Simulation summary

- gas-phase reaction Ru(C2H5)Cp(CO)2 + SiH3NHSiH3 → Ru(N(SiH3)2)Cp(CO)2 + C2H6, second reactant: a molecular model of an imide bridge; surface modeled: silicon nitride: r²SCAN-D4//ωB97X-D3(BJ) (remark: not checked against measurements; one step's saddle wasn't found in DFT) enthalpy of the singlet transition state for step 1 of 2 relative to the separated reactants at 298 K 188.8 kJ/mol
- α-cristobalite SiO2(101) slab bearing 4.9 single silanols (≡Si-OH) per square nanometer of surface, band of the O-H stretch of hydrogen-bonded OH bonded to Si (mixed with the O-H stretch of weakly hydrogen-bonded OH bonded to Hf and Si; one mode per cell) at the reacting site after the step O-HfCl3* + Me2NNH2 → O-HfCl2(NHNMe2)* + HCl (earlier: HfCl4 binds at O-H and loses Cl as HCl), cell area 1.6 nm²: GGA-PBEsol (remark: not checked against measurements; the product may have lower forms; rough, from few k-points) total in-plane IR intensity per cell (both components added) 1000 km/mol
- polar orthorhombic (Pca21) Hf0.5Zr0.5O2 with Sc on 12.5% of the cation sites and compensating vacancies on 3.12% of the O sites, (111) film at +2% biaxial strain, one quasi-random Hf14Zr14Sc4O62 cell, lowest unconstrained path found for polarization reversal in 32 formula units: GGA-PBEsol (remark: not checked against measurements; the polar phase is strongly distorted) barrier height for polarization switching 6.9 meV per formula unit
- orthorhombic titanium disilicide (TiSi2) in Cmcm, Mg impurity, rich limits from the elemental reference phases or the onset of spontaneous vacancy formation, neglecting secondary compound phases: RPBE on r²SCAN geometries (remark: not checked against measurements) activation energy for interstitial diffusion at equilibrium under Ti-rich conditions, referenced to the most stable site 5.76 eV, activation energy for interstitial diffusion at equilibrium under Si-rich conditions, referenced to the most stable site 5.07 eV
- amorphous GeO2 network, one HF molecule, one amorphous cell, at the diffusion path's bottleneck, nearest atom 3.02 Å from its center in the gas-free matrix, minimum penetrant–matrix distance H–O 2.35 Å: rev-vdW-DF2 on r²SCAN+rVV10 geometries (remark: not checked against measurements; a learned potential made the glass; a lower path may be missing) percolation barrier for permeation through the glass, measured from the free gas -0.23 eV, diffusion energy barrier ΔE_diff (top of the easiest pathway through the glass, with the lowest-energy site as zero) 0.36 eV
- bare Ru(0001), band of the torsion of CH3 bonded to C (the higher in wavenumber of 2 such; one mode per cell) at the reacting site after the step SiH3(NiPr2) → SiH3* + NiPr2*, 1.0 nm² cell: r²SCAN+rVV10 (remark: such values missed their lab check in r2SCAN+rVV10; the product may have lower forms) wave number (harmonic) 358 cm-1, harmonic wavenumber after deuteration (H → D) 285 cm-1
- amorphous In-Zn mixed oxide with a molar In-to-Zn ratio of 2:1, Zn atom (bonded to 5 O; 3.81 Å from the defect) at an O vacancy (charge +2; the missing O was bonded to 4 In; nearest metals In at 2.1 Å, In at 2.3 Å, In at 2.5 Å, In at 2.6 Å and In at 3.3 Å): r2SCAN meta-GGA (remark: not checked against measurements; a learned potential made the glass; without the cell's charged background, about 0.2 eV higher per unit of positive charge; with the core hole its sign may differ) Zn 1s binding energy shift in the initial-state approximation, relative to the Zn mean in the pristine film -0.11 eV, initial-state zinc 1s core-electron binding energy minus that of the same atom without the defect 0.07 eV
- ZB gallium(III) arsenide, defect pair of interstitial lithium and gallium-site beryllium (Li_i–Be_Ga), charge 0, atom: As with 1 Be at 2.35 Å, 3 Ga at 2.46 to 2.49 Å and 1 Li at 2.68 Å, 2.3 Å from the defect: HSE06 ΔSCF on r²SCAN geometries (remark: such values missed their lab check; one k-point can split like atoms by about 0.3 eV) E_B(As 3d) − E_B(As 3d, perfect crystal) -0.09 eV
- non-crystalline InGaZnO4 carrying 6.9 OH per nm² of surface, C atom (bonded to 2 H, N and C) of intact adsorbed (3-dimethylaminopropyl)dimethylindium, θ = 0.86 nm⁻²: r²SCAN on r²SCAN+rVV10 geometries (remark: one small patch, and a learned potential made the glass; the surface is metastable, as it has a lower form; partly dissociated, with a bond stretched by over 18%; a bond of the surface opens) ground-state partial charge on C from Bader analysis 0.28 e, QTAIM charge of C in the presence of the core hole, including the hole's charge -0.76 e, ΔN_Bader of the adsorbate (core-hole state minus ground state, overestimates charge transfer) 0.12
- clean (001) surface of AlAs in the c(4×4)β structure, reaction Ga(CH3)3(g) → Ga(CH3)2* + CH3* (dissociative adsorption) at the two atoms of one dimer (bare As and bare As), dimer in the middle position of its block, in-plane cell area 1.28 nm²: RPBE//r²SCAN+rVV10 (remark: not checked against measurements) adsorption energy before reaction (negative if bound) 0.18 eV, reaction energy ΔE, separated reactants → product 0.06 eV
- elementary step SiH3N(CH3)2* → SiH2N(CH3)2* + H* on the Cp-precovered (4.0 per nm²) Si-terminated CoSi2(111) surface, surface cell area 1.49 nm²: harmonic transition-state theory on r²SCAN+rVV10//rev-vdW-DF2 (remark: the same calculation in rev-vdW-DF2 missed its lab check on clean surfaces' barriers; an adsorbed state may be short-lived; the layer has a lower arrangement that the search missed; the saddle has no imaginary mode on a rigid slab; the layer rearranges into a higher form than its reference, and a lower one may exist; may be too fast, as any rise to the separated fragments isn't counted) log10(k_1/s⁻¹), forward step, T = 200 °C -0.6, log10(k_1/s⁻¹), forward step, T = 300 °C 1.3, log10(k_1/s⁻¹), forward step, T = 400 °C 2.7
- amorphous Ga-Zn mixed oxide with a molar Ga-to-Zn ratio of 5:1, O atom (bonded to 2 Ga and 1 Zn; 3.50 Å from the defect) at an O vacancy holding two H (charge +2; as one H on metal and a hydroxyl; the missing O was bonded to 3 Ga; nearest metals Ga at 1.6 Å, Ga at 2.6 Å, Ga at 3.0 Å, Ga at 3.3 Å and Ga at 3.3 Å): LAK on r²SCAN geometries (remark: such values missed their lab check; a learned potential made the glass) ¹⁷O quadrupole coupling constant (C_Q) 3.86 MHz
- baddeleyite-type hafnia, defect pair of a vacancy on the oxygen sublattice and a vacancy on the oxygen sublattice (VO–VO), 4-fold Hf-coordinated O site (mean distance 2.20 Å) and 3-fold Hf-coordinated O site (mean distance 2.08 Å), total magnetic moment 0 μB for q = +2 and 1 μB for q = +1, metastable configuration for q = +2: HSE06 hybrid DFT (remark: the pair isn't bound at some charges; such barriers missed their lab check, and real ones can be far lower) classical electron trapping barrier from configuration-coordinate potential energy curves, defect charge +2 before capture 0.54 eV, Marcus barrier height for electron trapping at the defect with charge +2 0.49 eV
- bare Rh(111) slab, N atom (bonded to 2 C and Al, and to Rh of the surface; one of 3 alike) of intact adsorbed Al(NMe2)3, θ = 1.01 nm⁻²: PBEsol ΔSCF on r²SCAN+rVV10 geometries (remark: its lab check passed, but had no case like this) binding energy of the N 1s photoemission line (zero at the Fermi level, calibrated using one measured line) 398.73 eV
- 2H-aluminum nitride, aluminum-site zinc (ZnAl), charge +1, spin 1, about Cs symmetry, nucleus: N with 3 Al at 1.91 Å and 1 Zn at 2.15 Å, with the most spin, mean of 2 alike: DD-PBE0 on HSE06 geometries a_iso(¹⁴N) 7.02 MHz, axial part b of the ¹⁴N hyperfine interaction (A∥ = a_iso + 2b) 13.2 MHz, ¹⁴N nuclear quadrupole coupling constant 5.13 MHz, Voronoi spin population of the atom 0.566 electrons
- N vacancy–O complex in the interface region of SiO2 on Si3N4, 0.7 angstroms inside the Si3N4 (amorphous) from interface 1: HSE06 hybrid DFT (remark: one site in one model; this method missed its lab check) isotropic Si-29 hyperfine coupling constant of the atom with the largest spin density, charge state 0 -1282.9 MHz